First-principles data

Within HISS, hydrogen interstitial defect in amorphous In-Ga-Zn oxide of metal composition In:Ga:Zn = 1:1:2 (simulation cell of 162 atoms, sample ID 3) (remark: a learned potential made the glass; the activation energy is too high, to judge by measurements; the highest saddle's energy is only estimated) is found to have an activation energy for long-range migration out of the deepest trap site, charge +1 of 1.23 eV.
Within r2SCAN + T-matrix and Boltzmann transport, Li_Si in 3C-silicon carbide (neutral charge state, spin moment 3 μ_B, defect density 1×10²⁰ cm⁻³) (remark: this method missed its lab check; leaves out scattering by the defect's spin or reorientation; may not be converged in the phonon mesh; the change in the bonds probably reaches beyond the atoms calculated) is found to have a κ_lat at room temperature with the defects modeled as pure mass disorder of 412 W/(m K) and a lattice thermal conductivity κ_L at room temperature including only the force-constant perturbation of the defect of 218 W/(m K).
Within ωB97M-V//ωB97X-D3(BJ), gaseous Rh(PF3)3⁻ (anion of: tris(trifluorophosphine)rhodium) is found to have a ground-state spin multiplicity (2S + 1) of 1.
The reaction InCl(g) → InCl* (adsorption of a growth species) on bare GaP (110) surface (calculated in a cell of 1.25 square nanometers) was studied in rev-vdW-DF2//r2SCAN+rVV10 (remark: not checked against measurements), where its adsorption energy (negative if bound) equals -0.99 eV.
Within rev-vdW-DF2 on r2SCAN+rVV10 geometries, the reaction Si-O + H2O → Si-OH + H-O of one molecule with one Si-O bond in amorphous SiO2 (at one 1.63 Å bond picked as typical, with the attacked Si bonded to 4 O, and the leaving O to 2 Si at an angle of 126° to the bond) (remark: barely checked against measurements; a learned potential made the glass; probably about 0.2 eV too low, to judge by coupled cluster on molecules) is found to have a barrier height ΔE‡ relative to the infinitely separated molecule and glass of 1.31 eV and a reaction barrier measured from the molecule's most stable state beside the bond of 1.70 eV.
Within optB88-vdW//rev-vdW-DF2, adsorbed HCO on Mo(111) (remark: the same calculation in rev-vdW-DF2 missed its lab check) is found to have an E_form (ref. CH4(g), H2O(g), H2(g)) of 0.73 eV.
The reaction Mo(C6H6)2 → C12H11Mo* + H* (by C-H scission) at a full inhibitor layer of aniline (bound by aniline → C6H6N* + ½ H2; 2.0 per nm²), less one molecule per cell, on bare (110) face of tungsten (cell footprint 1.48 nm²) was studied in rev-vdW-DF2//r2SCAN+rVV10 (remark: not checked against measurements; a structure isn't fully relaxed), where its reaction energy with the products still adsorbed, referenced to the separated reactants equals -4.35 eV.
Al(hfac) adsorbed on Rh(111) (hfac: hexafluoroacetylacetonate) was studied in rev-vdW-DF2, where its d(Al_ads–Rh_surf), shortest equals 2.46 Å, its d(C_ads–Rh_surf), shortest equals 2.14 Å, its d(O_ads–Rh_surf), shortest equals 2.18 Å, its longest Al-O bond length in the adsorbate equals 1.87 Å, its longest O-C bond length in the adsorbate equals 1.41 Å and its largest C-C bond length inside the adsorbate equals 1.53 Å.